With r²SCAN, we obtain for Ca2Ag6Ga3 (P-62m) an average net Bader charge per Ca atom of 1.42 e, an average net Bader charge per Ag atom of -0.39 e and an average net Bader charge per Ga atom of -0.16 e.
Calculations on tetragonal V₂RhPtH (P4/mmm) with r²SCAN yield an average net Bader charge per V atom of 1.14 e, an average net Bader charge per Rh atom of -0.51 e, an average net Bader charge per Pt atom of -1.34 e and an average net Bader charge per H atom of -0.44 e.
Calculations on monoclinic Li₄RhNbO₆ (C2) with r²SCAN yield an average net Bader charge per Li atom of 0.90 e, an average net Bader charge per Rh atom of 1.26 e, an average net Bader charge per Nb atom of 2.80 e and an average net Bader charge per O atom of -1.28 e.
With r²SCAN, we obtain for tetragonal Mg₂TiPt₉ (P4/mmm) an average net Bader charge per Mg atom of 1.66 e, an average net Bader charge per Ti atom of 1.70 e and an average net Bader charge per Pt atom of -0.56 e.
Calculations on tetragonal SrRhPdSnSb (P4/nmm) with r²SCAN yield an average net Bader charge per Sr atom of 1.42 e, an average net Bader charge per Rh atom of -0.61 e, an average net Bader charge per Pd atom of -0.96 e, an average net Bader charge per Sn atom of 0.17 e and an average net Bader charge per Sb atom of -0.02 e.
With r²SCAN, we obtain for tetragonal CaYIn₆ (P4/mmm) an average net Bader charge per Ca atom of 1.28 e, an average net Bader charge per Y atom of 1.47 e and an average net Bader charge per In atom of -0.46 e.
With r²SCAN, we obtain for rhombohedral LaRh₂IrGa₄ (R3̄m) an average net Bader charge per La atom of 1.48 e, an average net Bader charge per Rh atom of -0.85 e, an average net Bader charge per Ir atom of -0.99 e and an average net Bader charge per Ga atom of 0.30 e.
Calculations on Sr6SbP2I3 (C2/m) with r²SCAN+rVV10 yield an average net Bader charge per Sr atom of 1.45 e, an average net Bader charge per Sb atom of -1.98 e, an average net Bader charge per P atom of -2.06 e and an average net Bader charge per I atom of -0.86 e.